F at the Ru(0001)/O-terminated α-quartz SiO₂(0001) coincidence interface, most stable site, one solute atom per 0.82 nm², matched at 13:4 surface cells, rotated by 13.9°, SiO2 strained by -0.9% and -0.9% / r2SCAN (remark: an idealized interface, with no sites tried inside the SiO2; a lower, rearranged form isn't counted) / shortest F-Ru distance from the solute: 2.08 Å / shortest F-O distance from the solute: 2.41 Å / Bader charge of the F solute: -0.65 e / Voronoi volume of the F solute: 14.4 Å³
p(2×2)-reconstructed Ge(100) slab (initially adsorbate-free, tilted dimers) with HF added at an areal density of 3.1 nm⁻², recoil ejection of F from the surface, kick along the outward normal to the F atom, which has 1 F-Ge bond to the surface and is outermost, 1.28 nm² cell at 0 K / HSE06 on r2SCAN geometries (remark: the same calculation in r2SCAN missed its lab check on differences between elements' cohesive energies) / frozen-atom removal energy (to take neutral F far away with every atom frozen): 4.69 eV
diffusion of the Si self-interstitial along the coincidence interface of Si-terminated CoSi2(111) with N-terminated wurtzite AlN(000-1), matched at 9:13 surface cells, rotated by 13.9°, AlN strained by 0.7% and 0.7% / RPBE (remark: the same calculation in r2SCAN missed its lab check; an idealized interface; the defect's lowest form includes an antisite, and might come apart) / segregation energy from the same defect in bulk CoSi2 (negative if bound): -1.66 eV
amorphous Ni₅₀Ta₅₀ with one Ta atom replaced by B, mean over sites / PBEsol on r2SCAN geometries (remark: not checked against measurements; a learned potential made the glass; only 1 site gave a value; sites were chosen for an easy hop of the host's atom) / barrier to hop into a neighbouring Ta vacancy: 0.93 eV
splitting of surface-bound SiHCl into surface-bound SiH and one chlorine adatom on the nickel/silicon-terminated (010) face of NiSi (b the shortest axis, c the longest) / rev-vdW-DF2 (remark: not checked against measurements) / reaction energy (each species adsorbed separately): -0.18 eV
Ga-Zn-O in the amorphous phase (Ga:Zn at. ratio 2:1), O atom (bonded to 2 Ga and 1 Zn; 3.89 Å from the defect) at interstitial H (charge +1; as a hydroxyl; nearest metals Ga at 2.4 Å, Ga at 2.6 Å, Zn at 2.6 Å, Ga at 2.6 Å and Zn at 3.2 Å) / LAK on r2SCAN geometries (remark: such values missed their lab check; a learned potential made the glass) / quadrupole coupling C_Q of ¹⁷O: 4.08 MHz
uncovered (110) face of tungsten, band of the antisymmetric Mo-Cl stretch of Cl bonded to Mo and W (one mode per cell) at the reacting site after the step MoCl5 → MoCl4* + Cl*, 1.1 nm² cell / r2SCAN+rVV10 (remark: not checked against measurements; the product may have lower forms) / infrared intensity (per cell, field normal to the surface): 0.0 km/mol
hydroxyl-terminated wurtzite ZnO(0001) with bridging OH at a surface density of 5.6 nm⁻², Cl atom (bonded to Zn of the surface) of reacted SiH2Cl2 (split into ClH2Si (on O) and Cl (on Zn)), coverage 0.92 per nm² / r2SCAN ΔSCF on r2SCAN+rVV10 geometries (remark: its lab check passed, but had no case like this; the slab has an unscreened polarization field; the slab's own field lowers the top's lines by roughly 0.2 eV against the substrate's; other products may be lower) / core-level Cl 2p3/2 binding energy (from the vacuum level of the adsorbate-free surface, calibrated to one measured line): 201.52 eV
amorphous In-Ga oxide (In:Ga = 1:1), Ga atom (neighbours O at 1.83, 1.83 and 1.86 Å; H at 1.56 Å; nearest metal Ga at 3.13 Å; 1.56 Å from the defect) at an O vacancy holding one H (charge +1; as H on metal; the missing O was bonded to 2 In and 2 Ga; nearest metals Ga at 1.6 Å, In at 2.2 Å, In at 2.3 Å, Ga at 2.6 Å and Ga at 3.6 Å) / HSE06 ΔSCF on r2SCAN geometries (remark: not checked against measurements; a learned potential made the glass; without the cell's charged background, about 0.2 eV higher per unit of positive charge) / core-level Ga 2p binding-energy shift (relative to its element's mean in the defect-free film): 0.04 eV
amorphous multicomponent oxide with In, Ga and Zn cations in a mole ratio of 2:1:3, In atom (bonded to 5 O and 1 H; to 6 O without the defect; 1.93 Å from the defect) at an O vacancy holding two H (charge 0; as two H on metals; the missing O was bonded to 2 In and 2 Zn; nearest metals In at 2.2 Å, In at 2.2 Å, Zn at 2.4 Å, Zn at 3.1 Å and Zn at 3.1 Å) / r2SCAN (remark: such values missed their lab check, which had only other elements; a learned potential made the glass) / quadrupole coupling C_Q of ¹¹⁵In: -123 MHz / field-gradient asymmetry η: 0.55
perovskite-phase SrZrO₃ with 1 strontium substituted for zirconium and 1 oxygen vacancy for every 8 formula units, lowest arrangement found, stress-free, space group P1, pseudocubic axes a ≤ b ≤ c / PBEsol on r2SCAN+rVV10 geometries (remark: not checked against measurements) / mean Born effective charge of O along a: -2.65 e / mean Born effective charge of O along b: -2.69 e / mean Born effective charge of O along c: -2.69 e
reaction SiHCl3* → SiHCl2* + Cl* on Si-terminated IrSi(011) (axes b < a < c) precovered with 2.5 CH2CHCH2 per nm², 1.57 nm² cell / optB88-vdW//rev-vdW-DF2 (remark: the same calculation in rev-vdW-DF2 missed its lab check on clean surfaces' barriers; the barrier may be too high, as the path starts above the reactants' lowest state; the layer rearranges into a higher form than its reference, and a lower one may exist; the saddle is mainly another motion than the bond's breaking; further bonds break past the saddle) / activation barrier from the adsorbed reactant: 0.64 eV / reverse activation barrier from the separately adsorbed products: 1.63 eV / energy of the transition state relative to the gas-phase reactant: 0.12 eV
copper dialuminide (No. 140), Sn randomly substituted for Al, 6.2 per 100 lattice sites, or 9% of the Al sites / PBEsol / shortest distance from Sn to the nearest Sn: 2.90 Å / shortest distance from Sn to the nearest Cu: 2.61 Å / shortest distance from Sn to the nearest Al: 2.72 Å / shortest distance from Cu to the nearest Cu: 2.41 Å / shortest distance from Cu to the nearest Al: 2.48 Å / shortest distance from Al to the nearest Al: 2.64 Å
Al(CH₃)₂F on Al-terminated NiAl(100) / RPBE//rev-vdW-DF2 (remark: the same calculation in rev-vdW-DF2 missed its lab check on binding energies; some starts fell apart, so it may be short-lived) / harmonic free energy of adsorption at 10 Pa (200 °C): 0.14 eV / harmonic free energy of adsorption at 10 Pa (300 °C): 0.40 eV / harmonic free energy of adsorption at 10 Pa (400 °C): 0.65 eV
F-adsorbed Nb(110) (θ = 19.6 F/nm², initially adsorbate-free surface), removal of one surface atom as NbF5(g), 0.92 nm² cell / rev-vdW-DF2//r2SCAN+rVV10 (remark: not checked against measurements; a rebuilt layer, which a real surface needn't reach; an upper bound) / removal energy (at the easiest site found, with any ligands taken from the surface): 0.52 eV
β-Si3N4(10-10) with 4.5 NH2 and 4.5 NH per nm², band of the N-H stretch of weakly hydrogen-bonded NH bonded to two Si (3 modes per cell) at the reacting site after the step N-H* + HfCl4 → N-HfCl3* + HCl, 1.3 nm² cell / r2SCAN+rVV10 (remark: such values missed their lab check in r2SCAN+rVV10; the product may have lower forms) / harmonic wavenumber (intensity-weighted mean): 3488 cm-1 / harmonic wavenumber with D in place of H: 2550 cm-1
In-O bond breaking by H₃PO₄(aq) in In₂O₃ modeled as an InCl₂(H₂O)-OIn(OH)₂(H₂O) cluster, 3 further explicit waters, etchant at 1 mol/L, a path on which the metal first binds the new group / ωB97M-V/C-PCM//B3LYP-D4 (remark: this method missed its lab check; the metal has fewer neighbors than in many solids, so may react far more easily than its film; the metal may hold too few waters; ωB97M-V's barriers on metals are below measured ones; forms with a further bridge, which can be much lower, were left out) / Gibbs energy barrier at 25 °C (largest rise from the reactants or any minimum reached first): 42.2 kJ/mol / log10 of the Eyring rate per bond in s⁻¹ (25 °C, 1 mol/L of etchant): 5.4
Ga vacancy in the interface region of an Al₂O₃ overlayer on Ga-terminated GaAs(001), 6.1 Å into the GaAs from interface 1, the upper cation-terminated (001) face of GaAs against Al2O3, at a site bonded to 4 As, Fermi level at the VBM of GaAs, against α-Ga / HISS (remark: one site in one model; not converged with the cell's size; a hybrid's energy for a metal is a doubtful reference; not checked against measurements) / formation energy (charge -2): 5.34 eV / formation energy (charge -3): 6.21 eV
wurtzite GaN (P63mc), Al on Ga's site next to Li on Ga's site, charge 0, spin 1, about C1 symmetry, nucleus: Ga with 4 N at 1.93 to 1.95 Å, 1.95 Å from the atom with the most spin, the higher in isotropic coupling's size of 2 such / r2SCAN on HSE06 geometries / quadrupole coupling eQVzz/h of ⁶⁹Ga: 11.3 MHz / net spin on the atom (in its Voronoi cell): -0.006 electrons
Ia-3 phase of In₂O₃ with rhenium incorporated at 3.12% of its indium sites (9.5×10²⁰ dopants per cm³), periodic array of neutral dopants, site beside 6 O, at the undoped r2SCAN lattice, site symmetry -3, no spin-orbit coupling / TASK on r2SCAN geometries (remark: not checked against measurements) / share of the conduction band edge on Re: 1.3 % / spin splitting of the conduction band edge (minority minus majority): 0.034 eV
SiCl₂F* → SiClF* + Cl* on the Si/Ti-terminated C54-TiSi₂(131) surface (lattice parameters a < b < c) / rev-vdW-DF2 / Si-Cl distance in the transition state (breaking bond): 2.80 Å / magnitude of the transition state's imaginary frequency (rigid slab): 110 cm-1 / net Bader charge on the adsorbate in the transition state: -0.90 e / zero-point correction to the forward barrier: -0.01 eV
Gd/F co-substituted polar orthorhombic HfO₂, Gd at 12.5% of the cation sublattice and F at 6.25% of the anion sublattice, stress-free, one quasi-random Hf28Gd4O60F4 cell, single domain, axis 1 the long one and 3 along the polarization as counted from fluorite / HSE06 (remark: not checked against measurements) / elastic constant C44: 87 GPa / elastic constant C55: 81 GPa / elastic constant C66: 116 GPa
hydroxylated anatase TiO2(001), with 4.7 terminal OH per nm², N atom (bonded to 2 H and C, and to Ti of the surface) of intact adsorbed BuNH2, coverage 0.78 per nm² / r2SCAN ΔSCF on r2SCAN+rVV10 geometries (remark: the real surface's full reconstruction is left out; at best metastable, as a reacted form is lower) / core-level N 1s binding energy (from the vacuum level of the adsorbate-free surface, calibrated to one measured line): 405.31 eV
perovskite KTaO3 with 6 Nb for Ta in 8 formula units, one quasi-random cell, stress-free / HSE06 on r2SCAN+rVV10 geometries (remark: not checked against measurements) / energy relative to 0.25 perovskite KTaO3 + 0.75 perovskite KNbO3: 8.6 meV per formula unit
H₂O₂-mediated Al–O bond scission in the Al₂O₃ model cluster AlCl₂(H₂O)-OAl(OH)₂(H₂O) in water without cleavage of the etchant's O–O bond, 3 further explicit waters, etchant at 1 mol/L, a path on which the metal first binds the new group / ωB97M-V/C-PCM//B3LYP-D4 (remark: this method missed its lab check; the metal has fewer neighbors than in many solids, so may react far more easily than its film; the metal may hold too few waters; ωB97M-V's barriers on metals are below measured ones; forms with a further bridge, which can be much lower, were left out) / Gibbs energy barrier at 25 °C (largest rise from the reactants or any minimum reached first): 55.6 kJ/mol / log10 of the Eyring rate per bond in s⁻¹ (25 °C, 1 mol/L of etchant): 3.0
the gas-phase ligand exchange Ti(CH3)Cl3 + SiH2Cl2 → TiHCl3 + SiHCl2CH3 / ωB97X-D3(BJ) / activation entropy at 298 K and 1 bar (from separated reactants, singlet path): -194.5 J/(mol K) / zero-point contribution to the activation enthalpy (from separated reactants, singlet path): 10.9 kJ/mol
Ruddlesden-Popper phase Ba₄Zr₃O₁₀, (001) film at +2% biaxial strain, space group Cmce, the ideal Ruddlesden-Popper cell's axes a ≤ b, single domain at 0 K and fixed strain / PBEsol (remark: not checked against measurements; its symmetry isn't settled) / mean static permittivity: 107 / static permittivity normal to the film: 26.1 / static permittivity along a: 147 / static permittivity along b: 147 / static permittivity along c: 26.1
amorphous multicomponent oxide with In, Ga and Zn cations in a mole ratio of 1:4:1, O atom (bonded to 2 In and 2 Zn; 2.97 Å from the defect) at interstitial H (charge -1; as a hydroxyl; nearest metals Ga at 2.4 Å, In at 2.4 Å, Ga at 2.5 Å, Zn at 2.6 Å and Ga at 2.7 Å) / LAK on r2SCAN geometries (remark: such values missed their lab check; a learned potential made the glass; metals trap two of the electrons, and in HSE06 such forms are almost never as stable as charge +1) / quadrupole coupling C_Q of ¹⁷O: 2.33 MHz
thermal ALD of Mo on Mo(111) from MoH2Cp2, then O3, doses: 10 Pa for 2 s then 100 Pa for 10 s, with 5 s purges / a mean-field microkinetic model on r2SCAN+rVV10//rev-vdW-DF2 (worse than guessing on published processes) (remark: this model missed its lab check; the growth of metal is probably false, as such processes give oxides; the precursor already loosens a ligand as it lands; the model has no sink for the precursor's carbon, so any that stays limits growth; saturation is unsure, as dense layers rebuild the surface; self-limited growth) / net Mo growth per cycle (400 °C): 2.3 atoms/nm²
gas-phase abstraction Pt(CH3)3Cp + CH3 → Pt(CH2)(CH3)2Cp + CH4 / r2SCAN-D4//ωB97X-D3(BJ) (remark: the same calculation in ωB97M-V missed its lab check on transition metals' reaction enthalpies) / reaction enthalpy at 298 K: -24.5 kJ/mol
Pca2_1 Hf₀.₅Zr₀.₅O₂ (100) slab in vacuum (6 cation layers), polar axis c, Hf and Zr in alternate planes, 1×2 cell, bare, doped with 2 Sm for Hf and 1 O vacancy per 51 Å² cell, dopants in the outermost cation layer at the face with the lower vacuum level before doping / r2SCAN+rVV10 (remark: not checked against measurements; the doped film is only metastable) / mean change on doping in the bond vectors of cation layer 1 (counted from the face with the higher vacuum level before doping): 0.01 Å / mean change on doping in the bond vectors of cation layer 2 (counted from the face with the higher vacuum level before doping): 0.02 Å / mean change on doping in the bond vectors of cation layer 3 (counted from the face with the higher vacuum level before doping): 0.03 Å / mean change on doping in the bond vectors of cation layer 4 (counted from the face with the higher vacuum level before doping): 0.13 Å / mean change on doping in the bond vectors of cation layer 5 (counted from the face with the higher vacuum level before doping): 0.35 Å / mean change on doping in the bond vectors of cation layer 6 (counted from the face with the higher vacuum level before doping): 0.86 Å
Ga₂O₃ (amorphous), Ga atom (bonded to 5 O; to 4 O without the defect; 3.99 Å from the defect) at interstitial H (charge -1; as H on metal; nearest metals Ga at 1.5 Å, Ga at 2.2 Å, Ga at 2.7 Å, Ga at 2.8 Å and Ga at 2.9 Å) / LAK on r2SCAN geometries (remark: such values missed their lab check; a learned potential made the glass; usually not the lowest form at this charge) / quadrupole coupling C_Q of ⁷¹Ga: -12.2 MHz